At the r2SCAN level, HfSbTe (Immm) shows an electrical resistivity at 300 K of 73 micro-ohm cm.

According to HSE06, K2SrO2 (Ibam) has an enthalpy of formation of -1.6 eV atom⁻¹.

At the the Bethe-Salpeter equation (on r2SCAN's bands) level, RbLi2Br3 (Immm) shows a total oscillator strength of the first bright excitonic transition of 2.63 per nm³, a singlet–triplet energy gap ΔEST of 89.8 meV, a BSE binding energy of the lowest singlet exciton of 0.650 eV and an energy of the first bright exciton relative to the lowest singlet exciton of 0.000 meV.

At the HSE06 level, LiNbO3-type ZnSnO3 (R3c) shows a hole Fermi surface complexity factor (HSE06) of 3.5, a HSE06 hole DOS mass of 7.97 m_e, a hole mass mh along the lowest-mass direction with the HSE06 hybrid functional of 2.89 m_e, a HSE06 hole effective mass along the heaviest direction of 5.56 m_e, a HSE06 minimum direct VB1–VB2 splitting near the VBM of 0.01 eV and an assured valence-band Fermi surface complexity factor Nv*K* from HSE06 of 3.5.

At the r2SCAN+D4 level, BiSbO2I2 (Pmma) shows an enthalpy of formation of -1.0 eV atom⁻¹.

According to r2SCAN, PtAuInSn (P3m1) has a net magnetic moment μ of 0.0 μB per atom.

At the r2SCAN level, WCrP2 (P-6m2) shows a highest magnetic moment on any atom of 2.44 Bohr magnetons, a saturation magnetization of 0.00 T, a magnitude of the spin polarization at the Fermi level of 0.0 % and an E(lowest non-FM order) − E(FM) of -92 meV per magnetic atom.

At the r2SCAN level, CsK2Cu3P2 (R-3m) shows a density ρ of 3.92 g cm⁻³, an E_compound − E_competing phases of -19 meV atom⁻¹ and a cohesive energy Ec of 3.03 eV atom⁻¹.

According to r2SCAN, Mg7Pd3 (P4/mbm) has a density ρ of 4.25 g cm⁻³, a cohesive energy Ec of 2.84 eV atom⁻¹ and a DOS at EF of 0.373 per eV per atom.

According to r2SCAN+rVV10, Si(OH)F3 (Pc) has a density ρ of 3.27 g cm⁻³, an E_compound − E_competing phases of 34 meV atom⁻¹ and a cohesive energy Ec of 4.87 eV atom⁻¹.

According to r2SCAN+rVV10, SrBi2O4 (R-3m) has a theoretical band gap Eg of 2.6 eV.

At the HSE06 level, PdSc2RuTe2 (P-4m2) shows a theoretical smallest direct gap of 0.74 eV.